First-principles data

PBE0-D3(BJ)//ωB97X-D3(BJ) gives the gas-phase ion-pair formation e⁻ + PtF(acac) → PtF⁻ + acac⁺ (rearranged) + e⁻ (acac: acetylacetonato) (remark: not checked against measurements) a thermochemical threshold energy at 0 K of 9.97 eV.